Simulation summary

Q: What does r²SCAN give for full-Heusler Mn$_2$TiAl?
A: The average volume per atom is 14.1 Å³ per atom.

Q: What does r²SCAN+rVV10 give for RuWO4N (C2)?
A: The average volume per atom is 10.9 Å³ per atom.

Q: What does r²SCAN+rVV10 give for MnFeSnSe$_3$ (P4/nmm)?
A: The average volume per atom is 24.1 Å³ per atom.

Task: estimate the r²SCAN+rVV10 result for ScGe$_3$As$_5$ (P4/nmm).
Answer: average volume per atom 20.1 Å³ per atom

Task: estimate the r²SCAN+rVV10 result for SnTeS$_4$ (P2/c).
Answer: average volume per atom 24.0 Å³ per atom

Q: What does r²SCAN give for TiPtCu$_2$ (Pmn2$_1$)?
A: The average volume per atom is 13.5 Å³ per atom.

Q: What does HSE give for Na$_3$AcOs$_2$Si$_2$O$_{12}$ (Pn-3)?
A: The average volume per atom is 10.3 Å³ per atom.

Q: What does r²SCAN give for CaNi$_2$P$_4$ (Fddd)?
A: The average volume per atom is 16.1 Å³ per atom.